First-principles data

r2SCAN+rVV10 gives LiTl2SnBr5 (space group Cmc21) a distance to the next valence band of 0.04 eV. r2SCAN meta-GGA gives GaRuV6 (space group Pm-3, #200) a states at the Fermi level of 0.83 per eV per atom.